## CHCHCHCH(C)O adsorbed on the Mo(111) surface
rev-vdW-DF2 results
shortest bond from adsorbate C to surface Mo: 2.15 Å
shortest bond from adsorbate O to surface Mo: 2.07 Å
longest C-C bond length within the adsorbate: 1.54 Å
C-O bond length within the adsorbate: 1.48 Å